barium palladium platinum telluride Ba$_{2}$PdPtTe$_{2}$ [Pc] / DFT (LDA) (remark: doubtful: it includes the strain energy of another functional's geometry) / mixing energy relative to BaPdTe and BaPtTe in the I41md structure: 0.508 meV per atom